We ran LAK on r2SCAN geometries on an O atom (neighbours Zn at 1.90 Å (which has 3 O), Zn at 2.01 Å (4 O), In at 2.11 Å (4 O), In at 2.33 Å (6 O); 2.67 Å from the defect) at an O vacancy (charge +1; the missing O was bonded to 2 In and 2 Zn; nearest metals In at 2.1 Å, Zn at 2.2 Å, In at 2.3 Å, Zn at 2.5 Å and Zn at 3.5 Å) in amorphous indium gallium zinc oxide with an atomic ratio of In:Ga:Zn = 2:1:1 (remark: not checked against measurements; a learned potential made the glass; it may ionize in a larger cell; this form is never the stable one in HSE06) and found that its isotropic ¹⁷O hyperfine coupling is -77.0 MHz, its principal ¹⁷O hyperfine value (smallest in size) is -67.0 MHz, its principal ¹⁷O hyperfine value (middle in size) is -67.0 MHz and its principal ¹⁷O hyperfine value (largest in size) is -97.0 MHz.
We ran r2SCAN on an O atom (bonded to 3 In and 1 Zn; 3.33 Å from the defect) at interstitial H (charge +1; as a hydroxyl; nearest metals In at 2.4 Å, Zn at 2.5 Å, In at 2.6 Å, Zn at 2.9 Å and In at 3.2 Å) in a-In-Zn-O (cation ratio In:Zn = 5:1) (remark: such values missed their lab check; a learned potential made the glass) and found that its quadrupole coupling C_Q of ¹⁷O is -3.03 MHz and its field-gradient asymmetry η is 0.78.
We ran LDA on a (100) superlattice of rutile TiO2 and SnO2 (1 and 3 cation planes in turn, stress-free, space group P2, the ideal rutile cell's axes, single domain at 0 K and fixed strain) (remark: the same calculation in r2SCAN+rVV10 missed its lab check; undoped rutile TiO2 comes out much too soft) and found that its permittivity between fields of ±1 MV/cm (normal to the layers) is 15.6, its polarization induced by 1 MV/cm (normal to the layers) is 1.29 μC/cm² and its energy density stored at 1 MV/cm (normal to the layers) is 0.65 J/cm³.
When a surface Hf atom (bonded to 5 O, and to O of the adsorbate; 0.9 Å below the adsorbate-free surface's top heavy atom; one of 2 alike) beside reacted EtOH (split into C2H5O (on Hf) and H (on O)) on clean monoclinic HfO2(001) surface (at a coverage of 0.95/nm²) is calculated with HSE06 ΔSCF on r2SCAN+rVV10 geometries (remark: its lab check passed, but had no case like this; the surface is metastable, as it has a lower form; other products may be lower; less sure for a transition metal in a compound), the core-level Hf 4f7/2 binding-energy shift (relative to the substrate's own line) is 0.05 eV.
When the gas-phase reaction Ti(NCO)4 → Ti(NCO)3 + NCO is calculated with PBE0-D3(BJ) (remark: not checked against measurements), the bond dissociation enthalpy at 298 K is 397.9 kJ/mol and the reaction entropy at 298 K and 1 bar is 181 J/(mol K).
When the reaction HfCp(NMe2)3 → Hf(C5H5)(NMe2)2* + NMe2* (opening one of the surface's Si-N bonds; HfCp(NMe2)3 = (cyclopentadienyl)tris(dimethylamido)hafnium) on amorphous Si3N4 with 4.3 F and 4.3 NH per nm² (1.16 nm² cell) is calculated with r2SCAN+rVV10 (remark: this method missed its lab check on barriers; a higher saddle may lie on the way; crowded by its periodic images; its edge-sharing tetrahedra may be unusually reactive; one patch of a glass that a learned potential made; the adsorbed molecule has a nearly broken bond; the saddle covers only part of the step; the slab has a lower form), the activation barrier (from the adsorbed state) is 0.35 eV.
We ran r2SCAN on the Σ3 (552)/(112)[1-10] asymmetric tilt grain boundary in fcc Cu and found that its shortest Cu-Cu distance is 2.43 Å.
When wurtzite-type Al0.67Sc0.33N with gallium substituted on 16.7% of the cation sites ((0001) film, +2% epitaxial strain, one Al24Sc16Ga8N48 SQS supercell) is calculated with r2SCAN+rVV10 (remark: not checked against measurements), the lattice constant a is 3.335 Å and the lattice constant c is 4.918 Å.
We ran PBE0-D3(BJ) on gaseous cyclo[C(CH2CH3)(SiH3)CHCHCHCH] and found that its dipole moment is 0.60 D, its HOMO energy is -6.45 eV, its computed HOMO-LUMO gap is 5.72 eV, its zero-point energy is 432.8 kJ/mol and its standard entropy at 298 K is 384 J/(mol K).
When an O atom (bonded to 1 In, 1 Ga and 2 Zn; 3.74 Å from the defect) at interstitial H (charge -1; as a hydroxyl; nearest metals Ga at 2.4 Å, Zn at 2.5 Å, Ga at 2.7 Å, In at 2.9 Å and Zn at 3.0 Å) in low-density amorphous InGaZnO4 (5.53 g/cm³) is calculated with r2SCAN (remark: not checked against measurements; a learned potential made the glass; metals trap two of the electrons, and in HSE06 such forms are almost never as stable as charge +1; includes a lasting rearrangement of the glass; without the cell's charged background, about 0.2 eV higher per unit of positive charge; with the core hole its sign may differ), the initial-state O 1s binding-energy shift (relative to its element's mean in the defect-free film) is -0.23 eV and the initial-state O 1s binding-energy shift (relative to the same atom without the defect) is -0.09 eV.
When the reaction [C4H9O3P]H* + Ru(EtCp)(dmpd) → [C4H9O3P]Ru(EtCp)* + Hdmpd (Ru(EtCp)(dmpd) = (2,4-dimethylpentadienyl)(ethylcyclopentadienyl)ruthenium) at a full inhibitor layer of butylphosphonic acid (bound by BuPO3H2 + OH* → PC4H10O3* + H2O; 0.7 per nm²) on SiOCH, modeled as methylated amorphous SiO2 with 2.8 Si-CH3 and 1.4 OH per nm² (cell footprint 1.45 nm², gas pressure set to 10 Pa) is calculated with transition-state theory on rev-vdW-DF2//r2SCAN+rVV10 (remark: not checked against measurements; from a constrained structure, not a true saddle; one patch of a glass that a learned potential made; the slab may have a lower form; the top may be a constrained point on the way into the layer; with estimated vibrations), the Arrhenius activation energy of the reaction from the adsorbed state (250 °C) is 1.62 eV, the log10 of the rate constant of the reaction from the adsorbed state in s⁻¹ (250 °C) is -1.9, the log10 of the reverse rate constant in s⁻¹ (250 °C) is 4.1 and the log10 of the reaction probability per collision (250 °C) is -14.4.
When the elementary step CH2NC* → CH2* + CN* on RhAl(110) with mixed Al/Rh termination is calculated with RPBE//rev-vdW-DF2 (remark: not checked against measurements), the reaction energy (each species adsorbed separately) is -0.02 eV.